First-principles data

Crystal & Space group & Theory & Result \\
\hline
NbCoRuAl & F$\bar{4}$3m & r2SCAN & orbital-resolved DOS at E$_{F}$ for Nb 4d (eV⁻¹ per Nb atom) 0.45; orbital-resolved DOS at E$_{F}$ for Co 3d (eV⁻¹ per Co atom) 0.35; orbital-resolved DOS at E$_{F}$ for Ru 4d (eV⁻¹ per Ru atom) 0.29; orbital-resolved DOS at E$_{F}$ for Al 3p (eV⁻¹ per Al atom) 0.19 \\
YSc$_{2}$Ru$_{2}$ & P4/mbm & r2SCAN & orbital-resolved DOS at E$_{F}$ for Y 4d (eV⁻¹ per Y atom) 0.46; orbital-resolved DOS at E$_{F}$ for Sc 3d (eV⁻¹ per Sc atom) 0.29; orbital-resolved DOS at E$_{F}$ for Ru 4d (eV⁻¹ per Ru atom) 0.30 \\
Sc$_{12}$In$_{3}$Sn & P4/mmm & r2SCAN & orbital-resolved DOS at E$_{F}$ for Sc 3d (eV⁻¹ per Sc atom) 0.74; orbital-resolved DOS at E$_{F}$ for In 5s (eV⁻¹ per In atom) 0.008; orbital-resolved DOS at E$_{F}$ for In 5p (eV⁻¹ per In atom) 0.29; orbital-resolved DOS at E$_{F}$ for Sn 5s (eV⁻¹ per Sn atom) 0.006; orbital-resolved DOS at E$_{F}$ for Sn 5p (eV⁻¹ per Sn atom) 0.27 \\
W$_{2}$CrMn$_{5}$B$_{2}$ & P4/mbm & r2SCAN & orbital-resolved DOS at E$_{F}$ for W 5d (eV⁻¹ per W atom) 0.58; orbital-resolved DOS at E$_{F}$ for Cr 3d (eV⁻¹ per Cr atom) 0.49; orbital-resolved DOS at E$_{F}$ for Mn 3d (eV⁻¹ per Mn atom) 0.67; orbital-resolved DOS at E$_{F}$ for B 2p (eV⁻¹ per B atom) 0.18 \\
Sc$_{5}$Hf$_{5}$Ge$_{6}$ & Amm2 & r2SCAN & orbital-resolved DOS at E$_{F}$ for Sc 3d (eV⁻¹ per Sc atom) 0.63; orbital-resolved DOS at E$_{F}$ for Hf 5d (eV⁻¹ per Hf atom) 0.49; orbital-resolved DOS at E$_{F}$ for Ge 4s (eV⁻¹ per Ge atom) 0.003; orbital-resolved DOS at E$_{F}$ for Ge 4p (eV⁻¹ per Ge atom) 0.052 \\
Ti$_{4}$CuZn$_{5}$ & P4/mmm & r2SCAN & orbital-resolved DOS at E$_{F}$ for Ti 3d (eV⁻¹ per Ti atom) 0.79; orbital-resolved DOS at E$_{F}$ for Cu 3d (eV⁻¹ per Cu atom) 0.085; orbital-resolved DOS at E$_{F}$ for Zn 3d (eV⁻¹ per Zn atom) 0.014 \\
EuAu$_{2}$Al$_{2}$ & P4/nmm & r2SCAN & orbital-resolved DOS at E$_{F}$ for Eu 5d (eV⁻¹ per Eu atom) 0.65; orbital-resolved DOS at E$_{F}$ for Eu 4f (eV⁻¹ per Eu atom) 1.10; orbital-resolved DOS at E$_{F}$ for Au 5d (eV⁻¹ per Au atom) 0.091; orbital-resolved DOS at E$_{F}$ for Al 3p (eV⁻¹ per Al atom) 0.48 \\
Sc$_{3}$OsAl$_{3}$Si$_{2}$ & P$\bar{6}$2m & r2SCAN & orbital-resolved DOS at E$_{F}$ for Sc 3d (eV⁻¹ per Sc atom) 0.34; orbital-resolved DOS at E$_{F}$ for Os 5d (eV⁻¹ per Os atom) 0.21; orbital-resolved DOS at E$_{F}$ for Al 3p (eV⁻¹ per Al atom) 0.095; orbital-resolved DOS at E$_{F}$ for Si 3p (eV⁻¹ per Si atom) 0.095 \\
Mg$_{4}$GaSn$_{2}$ & I4/mmm & r2SCAN & orbital-resolved DOS at E$_{F}$ for Ga 4s (eV⁻¹ per Ga atom) 0.031; orbital-resolved DOS at E$_{F}$ for Ga 4p (eV⁻¹ per Ga atom) 0.31; orbital-resolved DOS at E$_{F}$ for Sn 5s (eV⁻¹ per Sn atom) 0.044; orbital-resolved DOS at E$_{F}$ for Sn 5p (eV⁻¹ per Sn atom) 0.39 \\
Zr$_{4}$Al$_{3}$ & P6/mmm & r2SCAN & orbital-resolved DOS at E$_{F}$ for Zr 4d (eV⁻¹ per Zr atom) 0.64; orbital-resolved DOS at E$_{F}$ for Al 3p (eV⁻¹ per Al atom) 0.14 \\
ordered LaGe$_{1.5}$Si$_{0.5}$ & Pmm2 & r2SCAN & orbital-resolved DOS at E$_{F}$ for La 5d (eV⁻¹ per La atom) 0.60; orbital-resolved DOS at E$_{F}$ for La 4f (eV⁻¹ per La atom) 0.15; orbital-resolved DOS at E$_{F}$ for Ge 4s (eV⁻¹ per Ge atom) 0.085; orbital-resolved DOS at E$_{F}$ for Ge 4p (eV⁻¹ per Ge atom) 0.31; orbital-resolved DOS at E$_{F}$ for Si 3p (eV⁻¹ per Si atom) 0.29 \\
Y6ZnS5 & C2/m & r2SCAN & orbital-resolved DOS at E$_{F}$ for Y 4d (eV⁻¹ per Y atom) 0.49; orbital-resolved DOS at E$_{F}$ for Zn 3d (eV⁻¹ per Zn atom) 0.016; orbital-resolved DOS at E$_{F}$ for S 3p (eV⁻¹ per S atom) 0.067 \\